Computed values

* wurtzite GaN (P63mc), Ge on Ga's site, charge +1, no free-carrier scattering, 1e20 defects/cm³, averaged over directions: r²SCAN + T-matrix and Boltzmann transport (remark: this method missed its lab check on dopants that give free carriers) lattice thermal conductivity at 300 K (with only the defect's mass change) 240 W/(m K)
* amorphous ternary oxide containing gallium and zinc in a mole ratio of 2 to 1, 48 Ga atoms, pristine structure from quench run 2: HSE06 on r²SCAN geometries (remark: such values missed their lab check; a learned potential made the glass) mean size of the quadrupole coupling C_Q of ⁷¹Ga (over all) 17.4 MHz, mean size of the quadrupole coupling C_Q of ⁷¹Ga (over the 37 bonded to 4 O) 18.5 MHz, mean size of the quadrupole coupling C_Q of ⁷¹Ga (over the 10 bonded to 5 O) 13.4 MHz
* Cl-saturated Ge(100)-2×1 (two Cl per dimer, one on each Ge), band of the Ge-Cl stretch of Cl bonded to Ge (mixed with the motion of the slab's own bonds; 8 modes per cell), supercell cross-section 1.3 nm²: r²SCAN+rVV10 mean length of the stretching bonds 2.152 Å, Cartesian force constant between the bond's two atoms (along the bond) 13.6 eV/Å²
* rutile tin dioxide, substitutional P impurity at the Sn site, charge state +1, free-carrier scattering neglected, directionally averaged: PBEsol (partly with r²SCAN force constants) + T-matrix and Boltzmann transport (remark: the same calculation in r2SCAN missed its lab check on dopants that give free carriers; the defect's scattering is probably a little low) threshold defect concentration (lowering the lattice thermal conductivity at 300 K by 10%) 3.3e+19 cm⁻³, threshold defect concentration (lowering the lattice thermal conductivity at 300 K by 50%) 5e+20 cm⁻³
* Hf(NH2)I2* fragmentation step giving HfI2* + NH2* on a HfN(100) slab with an Hf/N mixed termination: harmonic transition-state theory on rev-vdW-DF2 (remark: this method missed its lab check on barriers) log10 of the forward rate constant in s⁻¹ (200 °C) 1.3, log10 of the forward rate constant in s⁻¹ (300 °C) 3.3, log10 of the forward rate constant in s⁻¹ (400 °C) 4.8
* bare Ir(111), surface Ir atom (bonded to 9 Ir, and to Ti of the adsorbate; level with the adsorbate-free surface's top heavy atom) beside intact adsorbed TiF4, coverage 0.98 per nm²: PBEsol ΔSCF on r²SCAN+rVV10 geometries (remark: its lab check passed, but had no case like this) core-level Ir 4f7/2 binding energy (from the Fermi level, calibrated to one measured line) 60.39 eV, core-level Ir 4f7/2 binding-energy shift (relative to the substrate's own line) -0.42 eV
* amorphous In-Ga-Zn-O (In:Ga:Zn = 2:3:1), In atom (bonded to 6 O at 2.12 to 2.26 Å), pristine structure from quench run 2: r2SCAN (remark: such values missed their lab check, which had only other elements; a learned potential made the glass) quadrupole coupling C_Q of ¹¹⁵In 121 MHz, field-gradient asymmetry η 0.80
* carbon (Fd-3m, #227), Ga at a substitutional site, lowest-energy configuration for each charge state: r2SCAN lowest principal value of the elastic dipole (positive if it expands the crystal) (charge +1, Fermi level at the valence band top) 27.8 eV, middle principal value of the elastic dipole (positive if it expands the crystal) (charge +1, Fermi level at the valence band top) 27.8 eV, highest principal value of the elastic dipole (positive if it expands the crystal) (charge +1, Fermi level at the valence band top) 36.5 eV